DFT results

HSE06 hybrid DFT gives a vacancy of O next to a vacancy of O in HfO2 in Pca21 (charge -1, spin 1/2, on the O site with 4 Hf at a mean 2.18 Å and the O site with 4 Hf at a mean 2.18 Å, about C1 symmetry, nucleus: Hf with 7 O at 2.03 to 2.26 Å, 3.48 Å from the atom with the most spin) (remark: hardly checked against measurements for such a metal; this charge is never the stable one; the electron may be partly the host's own; the orbital term is left out, and may be large; the isotropic part lacks core polarization) a ¹⁷⁷Hf principal hyperfine coupling constant (smallest in magnitude) of 11.3 MHz, a principal component of A(¹⁷⁷Hf) with the second-largest magnitude of 12.1 MHz and a largest-magnitude principal value of the ¹⁷⁷Hf hyperfine tensor of 12.9 MHz.